First-principles data

Li3As(111) slab (space group Pm-3m, no. 221), t_film = 9.1 Å
functional: r²SCAN
E_vac − EF: 3.8 eV

In (space group I4/mmm), (100) surface, 10.1 Å film
functional: LDA
E_vac − EF: 4.0 eV
measured: In (tetragonal, I4/mmm): work function 4.12 eV

ε-FeSi (space group P213), (001) surface, 4.4 Å film
functional: PBEsol
E_vac − EF: 4.6 eV

Cd2PCl (space group P3m1, no. 156), 2D slab, 1L nanosheet
functional: PBE+D3(BJ)
remark: doubtful
E_vac − EF: 4.5 eV